Simulation summary

Formula & Symmetry & Case & Theory & Remark & Result \\
\hline
amorphous 2:2:1 indium-gallium-zinc oxide & - & In atom (bonded to 5 O; 3.69 Å from the defect) at interstitial H (charge +1; as a hydroxyl; nearest metals Ga at 2.3 Å, Zn at 2.6 Å, Ga at 2.9 Å, In at 3.1 Å and Ga at 3.2 Å) & HSE06 on r2SCAN geometries & such values missed their lab check, which had only other elements; a learned potential made the glass; includes a lasting rearrangement of the glass & C_Q(¹¹⁵In) 266 MHz \\
the gas-phase reaction SeH(hmds) → Se + SiMe3(NHSiMe3) & - & hmds: bis(trimethylsilyl)amido & transition-state theory on ωB97M-V//PBE0-D3(BJ) & not checked against measurements; the products need a change of spin & log10[k∞(200 °C)/s⁻¹] -3.2; log10[k∞(300 °C)/s⁻¹] -0.3; log10[k∞(400 °C)/s⁻¹] 1.6 \\
LuCd$_{3}$ & Cmcm & geometry optimized at the r²SCAN level, axis convention c < a < b & r2SCAN + Boltzmann transport with a constant relaxation time & this method missed its lab check on Hall coefficients for a constant mean free path; the mean Hall coefficient's sign depends on the scattering that is assumed & low-field ordinary Hall constant at 295 K for a field applied along the a direction (positive if hole-like) -1.20 ×10⁻¹⁰ m³/C; ordinary R$_{H}$ at 295 K (H ∥ b, low-field limit, negative if electron-like) -0.547 ×10⁻¹⁰ m³/C; R$_{H}$ (ordinary, B → 0, B ∥ c, T = 295 K, negative if electron-like) -0.159 ×10⁻¹⁰ m³/C; ordinary Hall effect (OHE) coefficient averaged over orientations at 295 K (weak field, negative for electrons) -0.635 ×10⁻¹⁰ m³/C \\
Al$_{2}$O$_{3}$ layer on the 4H-SiC(0001) surface & - & O atom (bonded to 1 C at 1.46 Å and 2 Al at 1.88 to 1.90 Å; 0.4 Å into the amorphous Al2O3 from the interface at the C face (000-1) of 4H-SiC) in a stack & HSE & one small model of the interface & ground-state O partial charge from intrinsic atomic orbitals -0.62 e \\
InGaZnO$_{4}$ (amorphous, 6.9 surface OH per nm²) & - & Zn atom (bonded to 2 C, and to O of the surface) of intact adsorbed ZnMe2, surface coverage 0.86 nm⁻² & r2SCAN on r2SCAN+rVV10 geometries & one small patch, and a learned potential made the glass; the surface is metastable, as it has a lower form & ground-state partial charge on Zn from Bader analysis 0.87 e; Bader charge on Zn in the core-hole state, including the charge of the hole 1.44 e; adsorbate Bader electron gain in the core-hole state (overstates charge transfer) 0.14 \\
Cu native-oxide surrogate, Cu$_{2}$O(100) with 5.6 bridging OH per square nanometer & - & reaction O-H* + hexyne → O-(hexyne·H)* (hexyne = 3-hexyne), A = 1.43 nm² per cell & r2SCAN+rVV10 & not checked against measurements & reaction energy from the separated reactants to the adsorbed products -1.62 eV \\
β-silicon nitride & - & defect pair of a carbon-on-nitrogen substitution and a boron-on-silicon substitution (C$_{\mathrm{N}}$–B$_{\mathrm{Si}}$), charge -1, spin 1/2, on the N site with 3 Si at a mean 1.73 Å, about Cs symmetry, nucleus: Si with 4 N at 1.71 to 1.75 Å, 4.1 Å from the atom with the most spin, mean of 2 alike & DD-PBE0 on HSE06 geometries & - & integrated spin magnetization in the atom's Voronoi volume 0.002 electrons \\
Ga$_{2}$O$_{3}$ with an amorphous structure & - & Ga atom (neighbours O at 1.84, 1.85, 1.89 and 1.91 Å; nearest metal Ga at 3.11 Å; 3.72 Å from the defect) at an O vacancy holding one H (charge 0; as H on metal; the missing O was bonded to 3 Ga; nearest metals Ga at 1.8 Å, Ga at 2.2 Å, Ga at 2.2 Å, Ga at 3.0 Å and Ga at 3.2 Å) & LAK on r2SCAN geometries & a learned potential made the glass; this form is never the stable one in HSE06 & spin-up minus spin-down s-electron count in the atomic PAW sphere 0.002 electrons; p spin population ρ$_{p}$ inside the atom's PAW sphere 0.000 electrons; d spin density integrated over the atom's PAW sphere 0.001 electrons \\
single Pd atom on unsupported 1H-phase MoSe$_{2}$ monolayer with one substitutional O at an upper-face Se site & - & - & rev-vdW-DF2 on r2SCAN+rVV10 geometries & the same calculation in r2SCAN+rVV10 missed its lab check & E$_{bind}$ at the most favourable binding site, free-atom reference, positive when bound 2.19 eV; E$_{TS}$ (through-sheet penetration, free atom = 0) 0.98 eV; energy change from an adatom on the pristine sheet to the most stable site -0.02 eV; energy at the top of the pass-through path measured from the adatom state on the pristine monolayer 3.15 eV \\
($\bar{1}$11) face of bare monoclinic HfO$_{2}$ & - & ordered monolayer of the carboxylic acid C12H22O2 (R-COOH → RCOO* + H*, R = undec-10-enyl, H* on a surface anion), coverage 4.58 molecules nm⁻², 2 per surface cell & rev-vdW-DF2 & - & number of gauche defects in the chains 0 per cell; ⟨N$_{bonds}$⟩ (molecule–surface) 1.5 per molecule; average distance from the adsorbate's O to the surface Hf atoms it is bonded to 2.18 Å \\
gas-phase reaction GeF4(NH2Me) → GeF4 + MeNH2 & - & - & a collision-limit estimate on r2SCAN-D4//PBE0-D3(BJ) & not checked against measurements & log10 k$_{∞}$ (s⁻¹), upper bound, 200 °C 7.6; log10 k$_{∞}$ (s⁻¹), upper bound, 300 °C 9.3; log10 k$_{∞}$ (s⁻¹), upper bound, 400 °C 10.6 \\
methylated a-SiO$_{2}$ representing SiOCH, with surface densities of 2.8 nm⁻² for Si-CH$_{3}$ and 1.4 nm⁻² for OH & - & reaction O-H* + SiH(NMe2)3 → O-SiH(NMe2)2* + HNMe2 (SiH(NMe2)3 = tris(dimethylamino)silane), A = 1.45 nm² per cell & HSE06-D3(BJ)//r2SCAN+rVV10 & not checked against measurements; one patch of a glass that a learned potential made; the slab may have a lower form & energy of the separated products relative to the separated reactants -1.11 eV \\
elementary step NH$_{2}$NH* + * → NH$_{2}$* + NH* on W(110) & - & - & harmonic transition-state theory on optB88-vdW//rev-vdW-DF2 & the same calculation in rev-vdW-DF2 missed its lab check on barriers & log10 of the forward rate constant in s⁻¹ at 200 °C 10.7; log10 of the forward rate constant in s⁻¹ at 300 °C 11.2; log10 of the forward rate constant in s⁻¹ at 400 °C 11.6; lg(k$_{rev}$/s⁻¹) at 300 °C, site-normalised, unit coverages -11.2 \\
hydroxylated m-ZrO$_{2}$($\bar{1}$11) with 4.5 bridging OH/nm² & - & reaction [C6H5N]H* + Hf(NMe2)4 → [C6H5N]Hf(NMe2)3* + HNMe2 (Hf(NMe2)4 = tetrakis(dimethylamido)hafnium) at a full inhibitor layer of aniline (bound by aniline + OH* → C6H6N* + H2O; 2.3 per nm²), less one molecule per cell,, A = 1.33 nm² per cell & ωB97M-V//r2SCAN+rVV10 & not checked against measurements; the top may be a constrained point on the way into the layer & apparent barrier (transition state vs. separated reactants) -1.10 eV \\
wurtzite GaN co-doped with Mg (16.7% of cation sites) and Ti (16.7% of cation sites) & - & stress-free, single Ga$_{32}$Mg$_{8}$Ti$_{8}$N$_{48}$ special quasirandom structure, collective polarization reversal through the hexagonal-BN-like intermediate & GGA-PBEsol & the same calculation in r2SCAN+rVV10 missed its lab check; real films switch at far lower fields & E$_{c}$,int from the path's maximum slope, forward direction 23.3 MV/cm; intrinsic coercive field from max. dE/dP along the path, backward switching 24.1 MV/cm \\
gas-phase dissociation Mo(NtBu)2F2 → Mo(NtBu)2F + F & - & - & ωB97M-V//ωB97X-D3(BJ) & not checked against measurements & bond dissociation energy at 0 K 5.37 eV \\
isolated neutral I–Os atom pair & - & lowest-energy state found, separate α and β spatial orbitals & scalar-relativistic ωB97M-V & unlike r2SCAN's & number of excess majority-spin electrons at a distance of 1.2 Å 1 \\
gaseous Ti(C5Me5)(OMe)2 & - & name: dimethoxo(pentamethylcyclopentadienyl)titanium & ωB97M-V//ωB97X-D3(BJ) & - & weight of Ti-centered 3d orbitals in the vertical-ionization hole orbital 83 %; weight of Ti-centered 4s orbitals in the vertical-ionization hole orbital 10 %; rms radius of the hole orbital for vertical ionization 1.2 Å \\
isolated neutral B–Ca atom pair & - & lowest-lying state found, rV(r)/(Z_1Z_2) in atomic units & scalar-relativistic r2SCAN & not checked against measurements & φ(r = 0.8 Å) 0.0379; φ(r = 0.9 Å) 0.0259; φ(r = 1 Å) 0.0178; φ(r = 1.1 Å) 0.0124; φ(r = 1.2 Å) 0.00895; φ(r = 1.3 Å) 0.00659 \\
reaction Ir(acac)* → Ir(CH3C(O)CC(CH3)O)* + H* on Ir(211) & - & acac: acetylacetonate & rev-vdW-DF2 & this method puts whole depositions too far uphill & reaction energy relative to isolated adsorbed species, without coadsorbate interactions -0.35 eV \\
H$_{2}$* dissociation to 2 H* on the Rh(111) surface covered with 2.5 EtCp per nm² & - & in-plane cell area 1.57 nm² & optB88-vdW//rev-vdW-DF2 & the same calculation in rev-vdW-DF2 missed its lab check on clean surfaces' barriers & reverse activation barrier from the separately adsorbed products 0.74 eV; TS energy vs. gas-phase reactant 0.06 eV \\
the gas-phase reaction NH3 + Si(OCH3)(OSiH3)3 → CH3OH + Si(NH2)(OSiH3)3 & - & second reactant: a molecular model of a methoxy group; surface modeled: silica & ωB97X-D3(BJ) & - & Δ‡S at 298 K and 1 bar (singlet PES, referenced to separated reactants) -198.6 J/(mol K); vibrational zero-point component of Δ‡H on the singlet PES referenced to the separated reactants 15.2 kJ/mol \\
Mg$_{2}$Cu & Fddd & axes labelled so that c > b > a & r2SCAN with spin–orbit coupling & not checked against measurements & ballistic conductance per unit area across the (111) plane 0.561 ×10¹⁵ S/m²; ballistic conductance per area, mean over all planes 0.532 ×10¹⁵ S/m² \\
the gas-phase ion-pair formation e⁻ + SiN → Si⁻ + N⁺ + e⁻ & - & parent molecule: silicon mononitride & ωB97M-V//ωB97X-D3(BJ) & not checked against measurements; unsure, as CCSD(T) disagrees & reaction threshold energy from thermochemistry at 0 K 17.83 eV \\
amorphous oxide of In and Zn in the atomic ratio 1:3 & - & Zn atom (bonded to 4 O; 3.45 Å from the defect) at an O vacancy holding one H (charge +1; as H on metal; the missing O was bonded to 1 In and 3 Zn; nearest metals Zn at 1.9 Å, In at 2.1 Å, Zn at 2.3 Å, Zn at 2.8 Å and Zn at 3.2 Å) & r²SCAN & not checked against measurements; a learned potential made the glass; without the cell's charged background, about 0.2 eV higher per unit of positive charge; with the core hole its sign may differ & initial-state Zn 1s core-level binding energy shift relative to the Zn average in the defect-free film 0.63 eV; change in the atom's initial-state Zn 1s binding energy on introducing the defect 0.30 eV \\
corundum (aluminum oxide) & - & antimony-on-aluminum substitution (Sb$_{\mathrm{Al}}$), charge +2, atom: Al with 6 O at 1.80 to 2.10 Å, 2.8 Å from the defect & r2SCAN ΔSCF & such values missed their lab check, which had only other elements & change in aluminum 2p binding energy from its perfect-crystal value 1.20 eV; Al 2p initial-state CLS vs. defect-free bulk 1.20 eV; ΔE$_{B}$(Al 2p) due to final-state effects (vs. the pristine host) 0.00 eV \\
magnesium aluminate spinel & - & copper-on-aluminum substitution (Cu$_{\mathrm{Al}}$) & DD-RSH-CAM & - & distance between Cu and its nearest neighbor O in the -1 charge state 2.02 Å; off-centre displacement of the Cu atom at charge -1 0.00 Å; distance between Cu and its nearest neighbor O in the -2 charge state 2.18 Å; off-centre displacement of the Cu atom at charge -2 0.04 Å \\
Al-doped ZnO (P63mc, 2.08% of Zn sites substituted, 8.8×10²⁰ cm⁻³) & - & periodic charge-neutral doping, pristine r2SCAN lattice constants, SOC not included & LAK on r2SCAN geometries & not checked against measurements & VBM shift upon doping, with host-core alignment -0.035 eV; Bloch character retained by the valence band edge 92 %; fraction of the valence band edge state on aluminum 0.0 %; CBM energy of the doped crystal relative to the pristine CBM, after alignment at the host cores -0.031 eV; spectral weight retained by the conduction band edge 100 %; projection of the CBM state onto Al 0.7 % \\
bare Mo(110) & - & ordered monolayer of the amine C6H7N (R-NH2 → RNH2*, R = phenyl), 4.09 molecules per nm², 2 per cell & rev-vdW-DF2 & - & ⟨N$_{bonds}$⟩ (molecule–surface) 3 per molecule; average distance from the adsorbate's N to the surface Mo atoms it is bonded to 2.40 Å; average distance from the adsorbate's C to the surface Mo atoms it is bonded to 2.40 Å \\
bare (010) surface of NiSi (space group Pnma, b < a and b < c) & - & surface Ni atom (bonded to 4 Si, and to C and Ga of the adsorbate; 0.4 Å above the adsorbate-free surface's top heavy atom) beside intact adsorbed GaEt3, surface coverage 0.89 nm⁻² & PBEsol ΔSCF on r2SCAN+rVV10 geometries & its lab check passed, but had no case like this; the thin slab distorts; the surface is metastable, as it has a lower form; partly dissociated, with a bond stretched by over 18%; at best metastable, as a reacted form is lower & binding energy offset of the nickel 2p3/2 photoemission peak from the substrate's own peak -0.51 eV \\
aqueous oxidation of the Si-H bond of Si(SiH3)3-H (a cluster model of silicon) by H2O2 with F⁻ & - & stepwise oxidation by 1 molar preassociated etchant with 3 added explicit waters & B3LYP-D4/C-PCM & this method missed its lab check & Gibbs free energy increase at 25 °C between the two points that define the ωB97M-V barrier 129.8 kJ/mol \\
H atom transfer from adsorbed CHCHC to the Al-terminated Al$_{3}$Ta(110) surface, leaving CHCC* & - & - & harmonic transition-state theory on r2SCAN+rVV10//rev-vdW-DF2 & the same calculation in rev-vdW-DF2 missed its lab check on barriers & log10 of the forward rate constant in s⁻¹ at 200 °C -3.9; log10 of the forward rate constant in s⁻¹ at 300 °C -0.9; log10 of the forward rate constant in s⁻¹ at 400 °C 1.2; lg(k$_{rev}$/s⁻¹) at 300 °C, site-normalised, unit coverages 0.1 \\